Calculated properties

When Ir3Ni2Mg3B (P-62m) is calculated with DFT (r2SCAN), the electric field gradient V_zz at Mg is 0.14 ×10²¹ V/m², the η_Q(Mg) is 0.98, the Mg quadrupolar coupling constant C_Q (absolute value) is 0.655 MHz, the highest Mg NQR frequency is 0.174 MHz, the electric field gradient V_zz at Ni is -1.68 ×10²¹ V/m² and the η_Q(Ni) is 0.00.

We ran DFT (r2SCAN) on Tl6CdF8 (R-3) and found that its electric field gradient V_zz at Tl is -12.0 ×10²¹ V/m², its η_Q(Tl) is 0.47, its electric field gradient V_zz at Cd is 1.29 ×10²¹ V/m² and its η_Q(Cd) is 0.00.